First-principles data

CsYTe2 [R-3m] by r2SCAN+rVV10 -> density 5.07 g/cm³, energy above competing phases 14 meV/atom, cohesive energy 4.19 eV/atom
Nd3PaN4 [Pm-3m] by r2SCAN+rVV10 -> density 9.18 g/cm³, energy above competing phases 127 meV/atom, states at Fermi level 0.48 per eV per atom
chalcopyrite copper indium telluride by r²SCAN -> density 5.95 g/cm³, energy above competing phases -34 meV/atom, cohesive energy 3.07 eV/atom [experiment: density 6.1 g/cm³ (chalcopyrite), cohesive energy 2.78 eV per atom (heat of atomization)]
RbBiCl3F [Pmma] by r2SCAN+rVV10 -> density 4.22 g/cm³, energy above competing phases 51 meV/atom, cohesive energy 3.28 eV/atom
CoGe [Pnma] by r²SCAN -> density 8.37 g/cm³, cohesive energy 4.41 eV/atom [experiment: CoGe (Ni3Sn4 type, C2/m): density 8.24 g/cm³ (pycnometric)]
RbAg3Se2 [C2/m] by r2SCAN+rVV10 -> density 6.44 g/cm³, energy above competing phases -12 meV/atom, cohesive energy 3.13 eV/atom
LiPCl6 [R-3] by r2SCAN+rVV10 -> density 2.49 g/cm³, energy above competing phases 126 meV/atom, cohesive energy 2.65 eV/atom
LuSe3 [Cmcm] by r2SCAN+rVV10 -> density 7.70 g/cm³, energy above competing phases 33 meV/atom, cohesive energy 4.45 eV/atom, states at Fermi level 0.17 per eV per atom
K2ZnSiSe4 [I-4] by r2SCAN+rVV10 -> density 3.71 g/cm³, energy above competing phases 26 meV/atom, cohesive energy 3.42 eV/atom
Sr2ReO3N [Immm] by r²SCAN -> density 7.29 g/cm³, energy above competing phases 10 meV/atom, cohesive energy 5.65 eV/atom, states at Fermi level 0.22 per eV per atom
monoclinic CuF2 [P21/c] by r2SCAN+rVV10 -> density 4.98 g/cm³, energy above competing phases -193 meV/atom, cohesive energy 3.82 eV/atom [experiment: density 4.85 g/cm³, cohesive energy 3.55 eV per atom (heats of formation)]
CsCl-type CaTl [Pm-3m] by r²SCAN -> density 7.08 g/cm³, energy above competing phases -66 meV/atom, cohesive energy 2.61 eV/atom, states at Fermi level 0.45 per eV per atom
Li2CdZnP2 [R3m] by r²SCAN -> density 4.09 g/cm³, energy above competing phases 17 meV/atom, cohesive energy 2.68 eV/atom
ordered Hg0.5Zn0.5Po [I-42d] by r2SCAN+rVV10 -> density 8.28 g/cm³, energy above competing phases 15 meV/atom, cohesive energy 1.97 eV/atom, states at Fermi level 0.01 per eV per atom
Hg2SbF6 [C2/m] by r2SCAN+D4 -> density 6.67 g/cm³
Hg2NbCl7 [Cm] by r2SCAN+rVV10 -> density 4.61 g/cm³, energy above competing phases 46 meV/atom, cohesive energy 2.94 eV/atom
Sc2SnC [P6_3/mmc] by r²SCAN -> density 5.02 g/cm³, energy above competing phases -38 meV/atom, cohesive energy 5.52 eV/atom, states at Fermi level 0.41 per eV per atom
SrPd [Pm-3m] by GGA-PBE -> density 6.17 g/cm³, energy above competing phases 65 meV/atom, cohesive energy 3.20 eV/atom, states at Fermi level 0.36 per eV per atom
GeBrF [P2_12_12_1] by r2SCAN+rVV10 -> density 4.16 g/cm³, energy above competing phases 22 meV/atom, cohesive energy 3.51 eV/atom
cesium hydrosulfide [P4/nmm] by r²SCAN -> density 3.43 g/cm³, energy above competing phases 18 meV/atom, cohesive energy 2.91 eV/atom
Ga2Si5N8 [Pm] by r²SCAN -> density 4.16 g/cm³, cohesive energy 5.39 eV/atom
ScCuP2 [P2_1/m] by r²SCAN -> density 4.69 g/cm³, energy above competing phases 36 meV/atom, cohesive energy 4.57 eV/atom, states at Fermi level 0.15 per eV per atom
Ca3AsH3 [Pm-3m] by r²SCAN -> density 1.97 g/cm³, energy above competing phases 294 meV/atom, cohesive energy 2.95 eV/atom
aluminum monosulfide [Pnnm] by r2SCAN+rVV10 -> density 2.16 g/cm³, cohesive energy 4.37 eV/atom